Calculated properties

formula & system & theory & remark & force pulling the departing fragment back (at 122.8 fs) [eV/Å] & force pulling the departing fragment back (at 155.8 fs) [eV/Å] & force pulling the departing fragment back (at 194.89 fs) [eV/Å] & force pulling the departing fragment back (at 249.37 fs) [eV/Å] & force pulling the departing fragment back (at 298.88 fs) [eV/Å] & force pulling the departing fragment back (at 346.42 fs) [eV/Å] \\
\hline
hydroxylated monoclinic HfO2(-111), with 2.3 terminal OH, 2.3 bridging OH and 2.3 H2O per nm² & recoil ejection of Hf from the surface, kick along the outward normal to the Hf atom, which has 6 Hf-O bonds to the surface and lies 2.31 Å below the highest atom, 1.31 nm² cell at 0 K, one trajectory after a recoil of 20.85 eV, the departing fragment being the kicked atoms with any ligands that hung on them, less any that have broken away & r2SCAN molecular dynamics & may be off, as the trajectory didn't conserve energy well & 1.74 & 0.76 & 2.86 & 0.55 & -0.18 & 0.64 \\